Computed values

the third transition state in the aqueous cleavage of the Ge-Ge bond of Ge(OH)3-GeH3 (a cluster model of germanium) by water (helped by H3PO4), 3 further explicit waters, etchant at 1 mol/L, associative path; at this point: Ge-O breaks
functional: B3LYP-D4/C-PCM
germanium–germanium separation along the bond to the leaving group: 2.454 Å
magnitude of the imaginary wavenumber: 59 1/cm

first transition state in the aqueous cleavage of the Ge-Ge bond of GeH(OH)2-GeH3 (a cluster model of germanium) by F⁻ with NH4⁺, 3 further explicit waters, etchant at 1 mol/L, its parts already together, direct path with no adduct; at this point: Ge-F forms and Ge-Ge breaks
functional: B3LYP-D4/C-PCM
germanium–germanium separation along the bond to the leaving group: 3.374 Å
magnitude of the imaginary wavenumber: 75 1/cm
d(Ge–F) of the forming bond: 1.803 Å
angle θ between the incipient bond and the bond to the leaving group (LG): 170 degrees

third transition state in the aqueous cleavage of the Ge-Ge bond of Ge(OH)3-GeH3 (a cluster model of germanium) by HF with H3O⁺, 3 further explicit waters, etchant at 1 mol/L, its parts already together, associative path; at this point: H transfer
functional: B3LYP-D4/C-PCM
germanium–germanium separation along the bond to the leaving group: 4.173 Å
magnitude of the imaginary wavenumber: 667 1/cm

first transition state in the aqueous cleavage of the Ge-Ge bond of Ge(OH)2-Ge on an edge of a ten-atom cage cut from germanium and capped with H, as on a (100) face (a cluster model of germanium) by OH⁻, 3 further explicit waters, etchant at 1 mol/L, associative path; at this point: Ge-O forms
functional: B3LYP-D4/C-PCM
germanium–germanium separation along the bond to the leaving group: 2.452 Å
magnitude of the imaginary wavenumber: 56 1/cm
d(Ge–O) of the forming bond: 2.879 Å
angle θ between the incipient bond and the bond to the leaving group (LG): 87 degrees

first intermediate in the aqueous cleavage of the Ge-Ge bond of Ge(GeH3)(OH)2-GeH3 (a cluster model of germanium) by HF2⁻, 6 further explicit waters, etchant at 1 mol/L, associative path; at this point: adduct
functional: B3LYP-D4/C-PCM
germanium–germanium separation along the bond to the leaving group: 2.438 Å
length of the new Ge-F bond: 2.180 Å
bond angle between the newly attached and departing groups: 84 degrees